## BaCu2Te2 [Pnma, #62]
r2SCAN results
volume per atom: 26 Å³ per atom

## SrMgSbH [P3m1]
HSE06 results
volume per atom: 23 Å³ per atom

## CsNiCrI6 [F-43m, #216]
r²SCAN+rVV10 results
volume per atom: 38 Å³ per atom

## Ra2LuTaO6 [Fm-3m, #225]
HSE06 results
volume per atom: 15 Å³ per atom